HSE run on wurtzite gallium nitride, F at the N position neighboring Sc at the Ga position (F_N–Sc_Ga), net spin moment: 0 μB for charge +2, 1 μB for charge +1 (remark: one charge is never the lowest (negative U); one vibration describes it poorly; from an extrapolated curve; such values missed their lab check) finished: mean number of phonons emitted (Huang–Rhys factor) on relaxing in charge state +1 from the charge +2 geometry = 42
r²SCAN run on ferroelectric orthorhombic hafnium oxide, In at the Hf position (In_Hf), net spin moment: 1 μB for charge -2, 0 μB for charge -3 (remark: one charge is never the lowest (negative U); the same atoms are lower as another defect; one vibration describes it poorly; such values missed their lab check) finished: mean number of phonons emitted (Huang–Rhys factor) on relaxing in charge state -2 from the charge -3 geometry = 74, ħω_eff, charge state q = -2, along the -2/-3 configuration coordinate = 16 meV, ħω_eff, charge state q = -3, along the -2/-3 configuration coordinate = 23 meV, FWHM at 0 K of the luminescence from hole capture by a centre of charge -3 = 0.50 eV
HSE run on low quartz (silica), Ga at the Si position neighboring Zr at the Si position (Ga_Si–Zr_Si), spin magnetic moments of 2 and 1 μB in charge states +1 and 0, respectively, metastable in charge state 0 (remark: it has rearranged away from the named sites; the same atoms are lower as another defect; one vibration describes it poorly; from an extrapolated curve; such values missed their lab check) finished: mean number of phonons emitted (Huang–Rhys factor) on relaxing in charge state +1 from the charge 0 geometry = 59